Computed values

r²SCAN predicts that Ti6Si2B [P-62m] has a density ρ of 4.48 g/cc, an energy relative to the most stable decomposition products of -20 meV atom⁻¹, a cohesion energy of 5.54 eV per atom and a N(E_F) of 0.52 per eV per atom.

In experiments on BiSb (R-3m), the density is 8.392 g/cm³ (284.15 K, specific gravity of Bi-Sb alloy). r²SCAN+rVV10 predicts that BiSb [R-3m] has a density ρ of 8.27 g/cc, an energy relative to the most stable decomposition products of 28 meV atom⁻¹, a cohesion energy of 2.66 eV per atom and a N(E_F) of 0.08 per eV per atom.

r²SCAN+rVV10 predicts that LiTiPtTl [F-43m] has a density ρ of 11.71 g/cc, an energy relative to the most stable decomposition products of 122 meV atom⁻¹ and a cohesion energy of 4.26 eV per atom.

r²SCAN predicts that LiSr4CeZn4P7 [R3m] has a density ρ of 4.29 g/cc and a cohesion energy of 3.52 eV per atom.